Simulation summary

Formula & System & Functional & Remark & Result \\
\hline
t-platinum dibismuthide & geometry optimized at the r²SCAN level & HSE06 hybrid DFT & without dispersion, so weakly bound layers or chains may lie too far apart & product ρλ of resistivity and mean free path (constant mean free path, along a) 32.1 ×10⁻¹⁶ Ω m²; product ρλ of resistivity and mean free path (constant mean free path, along c) 25.9 ×10⁻¹⁶ Ω m²; product ρλ of resistivity and mean free path (constant mean free path, from the conductivity's mean over directions) 29.7 ×10⁻¹⁶ Ω m² \\
a-InGaZnO₄ (cooling rate 3 K/ps) & O atom (bonded to 2 In and 1 Ga; 3.15 Å from the defect) at an O vacancy (charge 0; the missing O was bonded to 2 In and 1 Zn; nearest metals In at 1.8 Å, In at 1.9 Å, Zn at 2.0 Å, Ga at 3.0 Å and Zn at 3.4 Å) & r2SCAN meta-GGA & such values missed their lab check; a learned potential made the glass & quadrupole coupling C_Q of ¹⁷O 5.03 MHz; field-gradient asymmetry η 0.26 \\
cyclic CH(O)CHCHCHCH adsorbed on the Mo(321) surface & - & RPBE//rev-vdW-DF2 & the same calculation in rev-vdW-DF2 missed its lab check & formation energy (against H2O(g), CH4(g) and H2(g)) 5.29 eV \\
P21/c monoclinic phase of HfO₂ with Sc dopants on 12.5% of cation sites and Ta co-dopants on 12.5% & σ = 0, single SQS configuration, Hf₂₄Sc₄Ta₄O₆₄ & DFT-LDA & not checked against measurements & computed band gap (counting any defect levels) 3.37 eV \\